DFT results

## Al3Ga2N3As2 (space group C2)
GGA-PBEsol results
longitudinal speed of sound in a polycrystal: 6.734 km/s
transverse speed of sound in a polycrystal: 3.764 km/s
elastic Debye temperature: 509.2 K

## Fe5Ga2Al (space group I4/mmm), Sn substituting for Ga, 12.5% Sn
GGA-PBEsol results
remark: doubtful: the cells may be in different spin or electronic states, so their differences needn't come from the stated change
lattice constant a: 4.010 Å
lattice constant c: 11.33 Å
mean distance from the doped site to its 14 nearest neighbours: 2.672 Å
change in volume per atom: -0.872 %

## hexagonal Ag3 Sr7 (space group P6_3mc, No. 186)
HSE results
density of states within about 0.4 eV of the Fermi level: 0.729 states/eV per atom

## monoclinic N8 Sc5 Y3 (space group C2/m, No. 12)
r²SCAN results
lattice constant a: 21.57 Å
lattice constant b: 3.290 Å
lattice constant c: 5.713 Å

## tetragonal N4 Ti3 Zr1 (space group I4/mmm, No. 139), O substitutional on N (ON) (next to 4 Ti and 2 Zr), 1 of 16 replaced
HSE results
remark: doubtful: the cell isn't fully relaxed
density of states within about 0.4 eV of the Fermi level: 0.328 states/eV per atom

## tetragonal As2 Ni4 Sb2 Zr3 (space group I-42m, No. 121)
SevenNet-0 (machine-learned potential) results
volume: 19.3 Å³ per atom

## tetragonal Ni1 Ru4 Zr5(1 1 0) (space group P4/mmm, No. 123), 4.5 Å slab
GGA-PBEsol results
remark: doubtful
density of states within about 0.2 eV of the Fermi level: 0.668 states/eV per atom

## orthorhombic Ru1 Sc1 Ta2(0 1 0) (space group Immm, No. 71), 9.0 Å slab
HSE results
remark: doubtful: it includes the strain energy of another functional's geometry
surface energy: 2.22 J/m²

## monoclinic C1 Fe1 Ga1 Mn2 (space group P2/m, No. 10)
r²SCAN results
density of states within about 0.4 eV of the Fermi level: 0.450 states/eV per atom
spin polarisation near the Fermi level: -27.24 %
largest spin moment on one atom: 3.136 μB

## orthorhombic Co1 Mo2 Rh5 (space group Amm2, No. 38), neutral N interstitial defect (N_i), supercell size: 32 atoms
GGA-PBEsol results
largest shift of a host atom: 0.166 Å

## tetragonal Nb1 Ta1 W6 (space group P4/mmm, No. 123), neutral Nb antisite on the Ta site (NbTa), supercell size: 32 atoms
r²SCAN results
density of states within about 0.4 eV of the Fermi level: 0.389 states/eV per atom

## monoclinic Ag2 Ge1 Hg1 S3 Te1 (space group Cm, No. 8), P substitutional on Te (PTe), 1 of 4 replaced
GGA-PBEsol results
remark: doubtful
net spin moment of the cell: 0.142 μB
largest spin moment on one atom: 0.024 μB

## trigonal V2 W7 (space group P-3m1, No. 164)
r²SCAN results
formation energy: -0.08 eV per atom

## rhombohedral VTe2 (vanadium ditelluride) (space group R3m, No. 160), nanosheet, 3L
vdW-DF2 results
density of states within about 0.2 eV of the Fermi level: 0.312 states/eV per atom
spin polarisation near the Fermi level: -52.77 %
largest spin moment on one atom: 0.960 μB

## tetragonal Al1 Ir2 Ti1 Y1 (space group I-4m2, No. 119)
r²SCAN results
density of states within about 0.4 eV of the Fermi level: 0.689 states/eV per atom

## monoclinic Bi1 Co1 La4 Sn1 (space group P2_1/m, No. 11), neutral Co antisite on the Sn site (CoSn), supercell size: 28 atoms
GGA-PBEsol results
remark: doubtful: it relaxed to a cell whose proportions differ from the given one's by over 8%
density of states within about 0.4 eV of the Fermi level: 0.735 states/eV per atom